Calculated properties

DFT (PBEsol) gives In2LaNaI6 [R3, No. 146] an elastic Debye temperature θ_D of 80.05 K. CAM-B3LYP gives TaHfScO6 [P4_2nm, No. 102] a calculated band gap of 8.3 eV. r2SCAN meta-GGA gives PbBi2CdO6 [R3, No. 146] (remark: without LO-TO splitting) a highest-frequency Γ mode without LO–TO splitting of 550 cm⁻¹. r2SCAN meta-GGA predicts that SnCdPb2S4 [R-3m, No. 166] has a directionally averaged hole effective mass (harmonic mean) of 0.330 m0. DFT (PBEsol) predicts that SnAuCu [F-43m, No. 216] has an electronic DOS in a window of about ±0.2 eV centered on the Fermi energy of 0.337 states/eV per atom, an average v_F of 12.14 10⁵ m/s, a VRH shear modulus G of 18.76 GPa, a modulus of elasticity (Hill average) of 53.13 GPa, an elastic stiffness coefficient c11 of 127.9 GPa and an elastic stiffness coefficient c12 of 93.84 GPa. When AgBr (Fm-3m) is measured, the longitudinal speed of sound is 3.06 km/s (low temperature, LA phonon velocity near zone centre) and the Debye temperature is 140 K (calorimetric, Debye fit near T = 0.3 theta). DFT-LDA predicts that bromargyrite (silver bromide) has a longitudinal wave speed c_L in a polycrystal of 3.354 km/s, a S-wave velocity of the polycrystalline material of 1.323 km/s and an elastic Debye temperature θ_D of 159.7 K. r2SCAN meta-GGA gives HfTiHg [P4/nmm] a volume per atom of 20 Å³ per atom. r2SCAN meta-GGA gives InScYN3 [I4mm, No. 107] (biaxially strained by +1.6% in the (001) plane) (remark: doubtful: two programs disagree under PBEsol) a shortest Sc nearest-neighbour distance of 2.203 Å. DFT-LDA predicts that Zr2PS2 [C2/m, No. 12] has an electronic DOS in a window of about ±0.4 eV centered on the Fermi energy of 0.343 states/eV per atom. HSE06+BSE predicts that KAgF2 [P63/mmc] has a lowest direct exciton binding energy of 1.761 eV. DFT (PBEsol) predicts that Pt2RhMo3 [P4/mmm, No. 123] has a lowest optical phonon frequency at Γ (imaginary shown as negative) of 82.43 cm⁻¹. r²SCAN+rVV10 gives In4Ag2Y [P4/mmm, No. 123] (same cell size and shape as ScAg2In4) an electronic DOS in a window of about ±0.2 eV centered on the Fermi energy of 0.356 states/eV per atom. r²SCAN+D3(BJ)-ATM predicts that RhSrKH6 [F-43m, No. 216] (biaxially strained by +2% in the (110) plane) has an ε_s of 8. r2SCAN meta-GGA gives ordered PbSe0.5S1.5 [Pm, No. 6] a directionally averaged hole effective mass (harmonic mean) of 0.379 m0 and a frequency of the highest optical mode at Γ in the computed cell of 482.6 cm⁻¹. PET-MAD-S 1.6 (machine-learned potential) predicts that CuSr2LiAs2 [P-6m2, No. 187] has an E_f of -1.1 eV atom⁻¹. DFT (PBEsol) gives PbCaBa2Te4 [P2/m, No. 10] a volume per atom of 37 Å³ per atom. DFT (PBEsol) gives Na2TeF6 [P-31m, No. 162] (remark: doubtful) a directionally averaged hole effective mass (harmonic mean) of 2.631 m0. r²SCAN+rVV10 predicts that V5NbN3 [Cm, No. 8] (remark: doubtful: it includes the strain energy of another functional's geometry) has an alloy formation enthalpy from the P-31m parent compounds Nb2N and V2N of 37.54 meV atom⁻¹. r2SCAN meta-GGA predicts that In3Ga2P2Sb3 [C2] (+0.8% biaxial strain in the (010) plane) has a unit cell dimension a of 13.76 Å, a length of lattice vector b of 6.083 Å, a unit cell dimension c of 9.685 Å, a ρ of 5.253 g/cm^3, an average distance from each atom to its closest neighbor of 2.523 Å and a shortest Sb nearest-neighbour distance of 2.653 Å. vdW-DF3-opt2 gives B2 ruthenium aluminide (biaxially strained by -1.5% in the (110) plane) an electronic DOS in a window of about ±0.2 eV centered on the Fermi energy of 0.772 states/eV per atom, an average v_F of 5.652 10⁵ m/s, an E_strain of 7.995 meV atom⁻¹ and a mean in-plane stress (negative in compression) of -6.598 GPa. DFT (PBEsol) predicts that Zn3Ba2 [R-3m, No. 166] has a bulk elastic modulus of 25 GPa. DFT (PBEsol) gives GaAl3P3Sb [Pmm2] a bulk elastic modulus of 76 GPa. DFT-LDA gives Mg3SSeTe [Cm] a volume per atom of 27 Å³ per atom. HSE06+D3(BJ) predicts that ScSBr [C2/m, No. 12] has a lowest optical phonon frequency at Γ (imaginary shown as negative) of 39.64 cm⁻¹.